We ran GGA-PBEsol on MnNi5 (Cmmm) and found that its density of states within about 0.2 eV of the Fermi level is 1.168 states/eV per atom, its spin polarisation near the Fermi level is -19.17 %, its shear modulus (Hill average) is 105.8 GPa, its Young's modulus (Hill average) is 271.6 GPa, its largest spin moment on one atom is 3.046 μB and its Poisson's ratio (Hill average) is 0.284.